formula, space group, case, method, remark, harmonic vibrational frequency [cm^-1], harmonic frequency with one ²⁸Si atom 1.52 Å from the defect's H replaced by ³⁰Si [cm^-1]
diamond cubic Si, "Fd3̄m, cubic", "H–Sn defect pair (Hᵢ–Sn_Si), charge +1, Cs symmetry, local vibrational mode: the 2nd highest of 2, a bend or wag of H across its bonds to Si and Sn", r2SCAN meta-GGA, "less sure, as it changed much in a smaller cell", 653, 650